Ge11Si4C in Pm, neutral Si vacancy (site 1 of 4), 32-atom cell by PBEsol → density of states within about 0.4 eV of the Fermi energy 0.188 states/eV per atom
TiNb2Al9 in No. 12 by PBE → density of states within about 0.4 eV of the Fermi energy 0.281 states/eV per atom